Computed values

At the r2SCAN level, Mg6VO8 (Fm-3m) shows a compression modulus of 150 GPa.
At the DD-RSH-CAM with spin-orbit coupling level, BaCa2MgSi2O8 (P-3) shows a calculated energy gap of 8.80 eV.
At the r2SCAN+rVV10 level, ordered AgIn0.5Al0.5Se2 (I-4) shows a density of 5.40 g/cm3, an E_hull (compound itself excluded from the hull) of 1 meV atom⁻¹ and a cohesive energy of 3.55 eV atom⁻¹.
At the r2SCAN+U level, Ba2Co(SO3)3 (P-1) shows a density of 4.03 g/cm3 and an E_hull (compound itself excluded from the hull) of 186 meV atom⁻¹.